When Sn segregated to the coincidence interface between Cu(111) and C-terminated 3C-SiC(-1-1-1) (most stable site, one solute atom per 0.72 nm², matched at 13:9 surface cells, rotated by 13.9°, SiC strained by -1.4% and -1.4%) is calculated with r2SCAN meta-GGA (remark: an idealized interface, with no sites tried inside the SiC), the shortest Sn-C distance from the solute is 2.14 Å, the shortest Sn-Cu distance from the solute is 2.59 Å, the Bader charge on the Sn solute atom is 0.61 e, the atomic magnetic moment of the Sn solute, Hirshfeld partitioning is 0.00 μB and the Voronoi volume VV of solute Sn is 12.6 Å^3.